{"formula": "clean copper (111) versus OH-terminated amorphous HfO2 (6.7 OH/nm²)", "case": "initial uptake of tetrakis(tert-butoxo)hafnium after the inhibitor (dimethylamino)trimethylsilane (100 Pa; a full layer wherever it stays), precursor supplied at 10 Pa", "xc": "transition-state theory on r2SCAN+rVV10 (no better than guessing on published processes)", "remark": "this method missed its lab check on sticking probabilities; first steps on ideal surfaces, not a film's selectivity; one patch of a glass that a learned potential made; this approach missed its lab check on selectivity; uptake on HfO2 is rough", "log10 of the uptake rate ratio of Cu(111) to HfO2 at 150 °C": 17.8, "log10 of the uptake rate ratio of Cu(111) to HfO2 at 250 °C": 15.8}